GaGeSb (space group R-3m, No. 166) by HSE12 -> density of states within about 0.2 eV of the Fermi level 0.032 states/eV per atom
fergusonite YNbO4 (space group C2/c, No. 15), As_{Nb} defect, 1 of 4 replaced by TPSS (remark: doubtful: it includes the strain energy of another functional's geometry) -> substitution energy 4.41 eV
TlAuI6 (110) surface (space group C2/m, No. 12), 12.9 Å slab by PBEsol -> ionization energy 5.87 eV
Sc4Au3Sn (10-10) surface (space group R-3m, No. 166), 4.2 Å slab by r²SCAN -> density of states within about 0.2 eV of the Fermi level 1.017 states/eV per atom
TiWMo2Si8 (space group P4/mmm, No. 123), V_{Si}⁰ defect (next to 1 Mo, 5 Si and 4 Ti), simulation box of 48 atoms by r²SCAN -> mean outward shift of the defect site's first shell of neighbours -0.012 Å, largest shift of a host atom 0.051 Å
NiCu2 (space group P-3m1, No. 164) by PBEsol -> density of states within about 0.2 eV of the Fermi level 0.591 states/eV per atom, mean Fermi velocity 4.777 10⁵ m/s
In3GaP2As2 (space group Fmm2, No. 42) by r²SCAN -> lattice constant a 8.321 Å, lattice constant b 8.355 Å, lattice constant c 11.77 Å
Ru3Co3Cu2 (space group Pmm2) by PBEsol+DMFT -> largest lasting moment of a d shell in the paramagnet 0.817 μB, largest instantaneous moment of a d shell 1.627 μB, mass enhancement of the quasiparticles 1.838
Sc3BC3 (110) surface (space group P4/mmm, No. 123), 11.7 Å slab by PBEsol -> surface energy 1.32 J/m2
HfZrAl (space group P63/mmc) by HSE06 -> calculated band gap 0.00 eV
Ru7Rh5 (space group P3m1, No. 156), Fe_{Rh} defect (site 4 of 5), 6.67% Fe doping by HSE06 (remark: doubtful: the cells may be in different spin or electronic states, so their differences needn't come from the stated change) -> density of states within about 0.4 eV of the Fermi level 0.736 states/eV per atom, spin polarisation near the Fermi level 0.61 %, net spin moment of the cell 0.229 μB
HfGe (space group Fm-3m, No. 225), V_{Hf}⁰ defect, simulation box of 32 atoms by r²SCAN -> mean outward shift of the defect site's first shell of neighbours -0.059 Å, largest shift of a host atom 0.059 Å